Simulation summary

formula & symmetry & system & functional & remark & result \\
\hline
AlGa$_5$P$_3$Sb$_3$ & Pmm2 & neutral Va$_{\mathrm{P}}$ center (site 3 of 3), 24 atoms/cell & DFT (PBEsol) & doubtful & total spin magnetic moment of the cell 0.400 μ_B; maximum spin magnetic moment on a single atom 0.034 μ_B \\
Cd$_3$STe$_2$ & P3m1 & Ag$_{\mathrm{Cd}}$ center (next to 1 S and 3 Te), 8.33% Ag doping & DFT-LDA & doubtful: the moment doesn't fit the electron count, so bands are partly filled on this k-mesh & total spin magnetic moment of the cell 0.538 μ_B; maximum spin magnetic moment on a single atom 0.114 μ_B \\
Ag$_3$FrS$_2$ & P-3m1 & neutral Ag$_{\mathrm{i}}$ center, 36 atoms/cell & BEEF-vdW & doubtful: the moment doesn't fit the electron count, so bands are partly filled on this k-mesh & total spin magnetic moment of the cell 0.557 μ_B; maximum spin magnetic moment on a single atom 0.103 μ_B \\
HgMgS$_2$ & I-42d & As$_{\mathrm{S}}$ center, 1 of 16 replaced & AM05 & doubtful & total spin magnetic moment of the cell 0.110 μ_B; maximum spin magnetic moment on a single atom 0.051 μ_B \\
D019 InNi$_3$ & - & Pb$_{\mathrm{In}}$ center, 1 of 6 replaced & MVS & doubtful & total spin magnetic moment of the cell 0.186 μ_B \\
monoclinic Y2O3 & C2/m & Gd substituting for Y (site 2 of 3), 1 in 18 & r2SCAN meta-GGA & - & total spin magnetic moment of the cell 7 μ_B; maximum spin magnetic moment on a single atom 6.909 μ_B \\
V$_2$CaO$_5$ & P2$_1$/m & Hf$_{\mathrm{Ca}}$ center, 1 of 4 replaced & rMS-RPBEl & - & total spin magnetic moment of the cell 0.004 μ_B; maximum spin magnetic moment on a single atom 1.437 μ_B \\
Al$_3$CrZn$_2$O$_8$ & R-3m & neutral Cr$_{\mathrm{Zn}}$ center, 28 atoms/cell & DFT (PBEsol) & - & total spin magnetic moment of the cell 10 μ_B; maximum spin magnetic moment on a single atom 3.059 μ_B \\
Fe$_3$RuTa$_2$ & P6$_3$/mmc & neutral Ta$_{\mathrm{Ru}}$ center, 36 atoms/cell & HSE06 hybrid DFT & doubtful & total spin magnetic moment of the cell 51.88 μ_B \\
FeMnSi & P3m1 & neutral Va$_{\mathrm{Fe}}$ center (next to 2 Mn and 6 Si), 36 atoms/cell & r²SCAN+rVV10 & not the ground state; doubtful: the moment doesn't fit the electron count, so bands are partly filled on this k-mesh & total spin magnetic moment of the cell 16.94 μ_B; maximum spin magnetic moment on a single atom 2.920 μ_B \\
α-PbO2-type GeO2 & Pbcn & Na substituting for Ge, 1 in 16 & DFT (PBEsol) & - & total spin magnetic moment of the cell 3 μ_B; maximum spin magnetic moment on a single atom 0.388 μ_B \\
Ge$_3$Si$_3$N$_8$ & Cc & neutral Va$_{\mathrm{Ge}}$ center (site 1 of 3), 28 atoms/cell & DFT (PBEsol) & - & total spin magnetic moment of the cell 2 μ_B; maximum spin magnetic moment on a single atom 0.453 μ_B \\